Computed values

| Formula | Space group | Case | Theory | Remark | Result |
|---|---|---|---|---|---|
| L12 Ni3Fe | Pm-3m | -3% uniaxial strain along [110], other dimensions held | EAM (force field) | - | elastic strain energy 9.917 meV per atom; σ (uniaxial, tension positive) -10.02 GPa |
| Cu<sub>2</sub>ZnSiSSe<sub>3</sub> | Cm | +1.6% biaxial strain in the (001) plane | WC | - | elastic strain energy 2.590 meV per atom; mean in-plane normal stress in the tension-positive convention 1.323 GPa |
| SrCoF<sub>6</sub> | R-3m | +2.25% uniaxial strain along [1-100] | PBEsol | doubtful | elastic strain energy 0.825 meV per atom; σ (uniaxial, tension positive) 0.816 GPa |
| fluorite-type CoSi2 | Fm-3m | +2% biaxial strain in the (001) plane, other dimensions held | GFN1-xTB (tight binding) | - | elastic strain energy 11.87 meV per atom; mean in-plane normal stress in the tension-positive convention 6.475 GPa |